{"compound": "PdPt2SbTe", "space_group": "No. 11", "system": "on the lattice of PdPt2AsTe", "method": "LDA", "theoretical E_g [eV]": 0.0}
{"compound": "K3AlF6 (potassium aluminum fluoride)", "space_group": "No. 148", "method": "PET-MAD-S 1.6+D3(BJ) (machine-learned potential)", "remark": "without LO-TO splitting", "highest phonon wavenumber at q = 0 (without LO–TO splitting) [cm⁻¹]": 571}
{"compound": "chalcopyrite AgInSe2", "system": "+0.8% uniaxial strain along [001]", "method": "B1WC", "theoretical smallest valence-to-conduction band gap at the same k-point [eV]": 0.857, "median optical transition energy E_med [eV]": 4.950, "measured": "unstrained AgInSe2 (chalcopyrite, I-42d): band gap 1.24 eV (direct)"}
{"compound": "Cr-Zn compound CrZn12", "space_group": "No. 204", "method": "PET-OMat-S (machine-learned potential)", "remark": "not the ground state", "heat of formation [eV per atom]": 0.1}
{"compound": "Pb3SnS4", "space_group": "Cmmm", "system": "on the lattice of Pb3SnSe4", "method": "WC", "theoretical smallest valence-to-conduction band gap at the same k-point [eV]": 0.239}
{"compound": "K2PdSe2 (potassium palladium selenide)", "space_group": "No. 36", "method": "PBEsol", "heat of formation [eV per atom]": -0.9}
{"compound": "MgIr2CoC (magnesium iridium cobalt carbide)", "space_group": "No. 123", "method": "MS-B86bl", "magnetization M [μB per atom]": 0.3}
{"compound": "HfTiSnS6 (hafnium titanium tin sulfide)", "space_group": "No. 156", "method": "B3LYP", "theoretical E_g [eV]": 1.7}
{"compound": "Ti5TaSb2 (titanium tantalum antimonide)", "space_group": "No. 115", "system": "+1% uniaxial strain along [001]", "method": "PBEsol", "cell volume per atom [Å^3/atom]": 17}
{"compound": "Re3S2Se2Te2", "space_group": "No. 156", "method": "r2SCAN+D3(BJ)", "density [g/cm3]": 8.823, "mean nearest-neighbor separation [Å]": 2.533, "cell length a [Å]": 3.374, "c [Å]": 19.77, "Re-site bond length averaged over the 6 nearest neighbours [Å]": 2.534}
{"compound": "HfWO5 (hafnium tungsten oxide)", "space_group": "No. 6", "method": "r2SCAN", "cell length a [Å]": 6.404, "cell length b [Å]": 3.775, "c [Å]": 7.418, "density [g/cm3]": 8.193, "mean nearest-neighbor separation [Å]": 1.892, "angle β between the conventional lattice vectors a and c [°]": 91.50}
{"compound": "ScAgZrSe4", "space_group": "Imma", "method": "SCAN+rVV10", "remark": "doubtful: it includes the strain energy of another functional's geometry", "heat of formation [eV per atom]": -1.4}
{"compound": "InAlO3 (indium aluminum oxide)", "space_group": "No. 161", "system": "-1% biaxial strain in the (10-10) plane", "method": "PBEsol", "lowest Γ-point phonon frequency excluding acoustic modes (imaginary reported as negative) [cm⁻¹]": 143.8, "average ε_∞": 4.258, "mean long-wavelength refractive index": 2.063}
{"compound": "La6GaPb2", "space_group": "Amm2", "method": "LAK", "theoretical E_g [eV]": 0.0}
{"compound": "HfSn2S5Se", "space_group": "Cm", "method": "r2SCAN+rVV10", "cell length a [Å]": 13.70, "cell length b [Å]": 3.671, "c [Å]": 8.712, "density [g/cm3]": 5.144, "mean nearest-neighbor separation [Å]": 2.564, "angle β between the conventional lattice vectors a and c [°]": 105.1}
{"compound": "Mo2WIn3O12 (molybdenum tungsten indium oxide)", "space_group": "No. 12", "method": "r2SCAN", "magnetization M [μB per atom]": 0.1}